DFT results

Formula; Case; Method; Remark; Molecular adsorption energy (negative if bound) [eV]
amorphous SiO₂ film surface with an areal OH density of 4.1/nm²; "MoOCl4 adsorbed on a full inhibitor layer of trimethoxy(propyl)silane (bound by Si(nPr)(OMe)3 + H* → SiC5H13O2* + CH4O; 2.8 per nm²), less one molecule per cell,, lateral cell area: 1.45 nm²"; HSE06-D3(BJ)//r2SCAN+rVV10; "not checked against measurements; one patch of a glass that a learned potential made; the slab has a lower form"; -1.09